Calculated properties

PBEsol run on Ta4AlGe [P4/mcc, No. 124], Nb incorporated on the Ta sublattice (Nb_Ta), 1 in 16 finished: density of states within about 0.4 eV of the Fermi energy = 0.613 states/eV per atom
PBEsol run on orthorhombic perovskite YbVO3(001) surface, 7.8 Å film finished: net magnetization = 0.20 μB/atom
SevenNet-0 (machine-learned potential) run on Ge2SnTe4 [C2/m] finished: G_VRH = 11.43 GPa, VRH-averaged elastic modulus E = 30.35 GPa, Poisson's ratio (Voigt–Reuss–Hill average) = 0.327, longitudinal acoustic velocity (polycrystalline average) = 2.772 km/s, aggregate shear-wave velocity V_S = 1.404 km/s, Debye temperature from elastic constants = 148.1 K
PBEsol run on Y3Zr3TaN8 [R-3m, No. 166], neutral Y antisite on the Zr site (Y_Zr), 30-atom cell, from the pure elements finished: defect formation energy = 0.66 eV